{"compound": "TeSe", "space_group": "Fm-3m", "method": "r2SCAN+rVV10", "number of electrons in occupied 5s states per Te atom": 1.9, "centroid of the occupied Te 5s PDOS (EF = 0) [eV]": -11.48, "number of electrons in occupied 5p states per Te atom": 3.8, "centroid of the occupied Te 5p PDOS (EF = 0) [eV]": -3.37, "number of electrons in occupied 4p states per Se atom": 4.2, "centroid of the occupied Se 4p PDOS (EF = 0) [eV]": -3.91}
{"compound": "La2CoPd3Ge4 (lanthanum cobalt palladium germanide)", "space_group": "P4mm", "method": "r2SCAN", "number of electrons in occupied 4d states per Pd atom": 9.2, "centroid of the occupied Pd 4d PDOS (EF = 0) [eV]": -3.54, "number of electrons in occupied 4s states per Ge atom": 1.4, "centroid of the occupied Ge 4s PDOS (EF = 0) [eV]": -8.80, "number of electrons in occupied 4p states per Ge atom": 2.8, "centroid of the occupied Ge 4p PDOS (EF = 0) [eV]": -3.07}